DFT results

rev-vdW-DF2 predicts that SnBrCl (Pnma) has a formation energy from the elements of -1.01 eV per atom. r2SCAN meta-GGA predicts that ReZn (P-3m1) has a formation energy from the elements of 0.00 eV per atom. r2SCAN meta-GGA gives Li2NH (Pnma) a formation energy from the elements of -0.58 eV per atom. Measurements on Li2NH (cubic) find a formation enthalpy of -221 kJ/mol (298 K). HSE06+D3 gives LiTlS (Pnma) a formation energy from the elements of -0.88 eV per atom. r2SCAN meta-GGA gives TaC (R-3m) a formation energy from the elements of -0.63 eV per atom. Experiment gives TaC (Fm-3m) a formation enthalpy of -143.09 kJ/mol (298 K). r2SCAN meta-GGA predicts that LaAuSb2 (P4/nmm) has a formation energy from the elements of -0.86 eV per atom. r2SCAN+rVV10 predicts that Pt3PbBi2 (R-3m) has a formation energy from the elements of 0.04 eV per atom. r2SCAN meta-GGA predicts that CaNi2B2 (I4/mmm) has a formation energy from the elements of -0.29 eV per atom. r2SCAN+rVV10 predicts that TlTcO4 (Pnma) has a formation energy from the elements of -1.47 eV per atom. r2SCAN meta-GGA predicts that BiScO4 (P2/c) has a formation energy from the elements of -2.14 eV per atom. r2SCAN+rVV10 gives H2SeO4 (P-4) a formation energy from the elements of -0.74 eV per atom. Experiment gives H2SeO4 (P212121) a formation enthalpy of -530.1 kJ/mol (298 K). r2SCAN meta-GGA gives HfTaNiP (P2_1/m) a formation energy from the elements of -0.89 eV per atom. r2SCAN meta-GGA gives Ba2PbMoO6 (R3) a formation energy from the elements of -2.43 eV per atom. HSE06+D3 gives LiBa(CO3)F (P-6c2) a formation energy from the elements of -2.60 eV per atom. r2SCANh gives AgMoO2(AsO4) (Pca2_1) a formation energy from the elements of -1.42 eV per atom. r2SCAN+rVV10 gives KSbSe2 (C2/c) a formation energy from the elements of -0.81 eV per atom. r2SCAN meta-GGA gives BeP2O4F4 (C2) a formation energy from the elements of -2.75 eV per atom. DFT (PBEsol) predicts that LiLu2Ir (Fm-3m) has a formation energy from the elements of -0.62 eV per atom. r2SCAN meta-GGA gives KSe (P-62m) a formation energy from the elements of -1.12 eV per atom. optB86b-vdW gives MoSeBr (F-43m) a formation energy from the elements of -0.64 eV per atom. DFT (PBEsol) gives Zr3HgN (Pm-3m) a formation energy from the elements of -0.99 eV per atom. r2SCAN meta-GGA gives ScCoP (Pnma) (NM calculation) a formation energy from the elements of -1.13 eV per atom. r2SCAN+rVV10 gives Tl3BS3 (P2_1/m) a formation energy from the elements of -0.51 eV per atom. r2SCAN meta-GGA gives Th2GeWN6 (R3) a formation energy from the elements of -1.07 eV per atom.